Computed values

Y3InN (Pm-3m), +2.25% biaxial strain in the (001) plane, other dimensions held | r²SCAN | density of states within about 0.2 eV of the Fermi energy 0.424 states/eV per atom | direction-averaged ω$_{p}$ 3.038 eV | ω$_{p}$ (basal plane) 3.066 eV | intraband plasma frequency ω$_{p}$ (E ∥ c) 2.983 eV | orientation-averaged ρλ product 23.56 10⁻¹⁶ Ω m² | resistivity–mean free path product in the basal plane 23.14 10⁻¹⁶ Ω m²